Calculated properties

| Compound | Space group | System | Method | Remark | Result |
|---|---|---|---|---|---|
| LaTh₃CN₃ | Pm3̄m | - | HSE06 | - | mean atomic volume 17.9 Å³/atom |
| ordered Mg₀.₈Zn₀.₂O(150) slab | Cmc2₁ | - | the study of adsorption in HSE06+D4 (starting from r2SCAN's structures) | - | adsorption energy of hydrogen from HSE06 with the D4 dispersion correction 0.21 eV |
| CsTaW3Se2S6 | P63/mmc | - | r2SCAN+rVV10 | - | net magnetization 0.00 μB/atom |
| Na₈Ta₂WSe₁₂(201̄) slab | Cc | - | r2SCAN+rVV10 | - | E_surf 0.26 J m⁻² |
| Mg₆GeO₈ | Cmmm | - | HSE06 | - | calculated minimum direct energy gap 6.05 eV; ρ 3.93 g/cc; formation energy with respect to competing phases 24 meV atom⁻¹ |
| Na₃AuAl₄Si₈O₂₄ | P2 | - | HSE06 | - | calculated energy band gap 4.44 eV |
| TiVAl₂(100) slab | I4/mmm | - | r²SCAN | - | E_surf 1.81 J m⁻² |
| CoGaSn | F4̄3m | - | r²SCAN | - | B_0 121 GPa |
| LuYO₃ | P6₃/mmc | - | r²SCAN | - | ρ 7.08 g/cc; formation energy with respect to competing phases 75 meV atom⁻¹; cohesive energy (E_coh) 7.18 eV per atom |
| CeMgZr₃N₆ | Cmc2₁ | neutral missing N atom (v_{N}) | r²SCAN | unsure | vacancy-induced change in total magnetic moment 0.00 Bohr magnetons |
| Os₂VGe(211) slab | Fm3̄m | - | r2SCAN+rVV10 | - | E_surf 2.46 J m⁻² |
| ScHf₃Al₈ | R3m | - | r²SCAN | - | average energy of a set of vacancies 1.54 eV |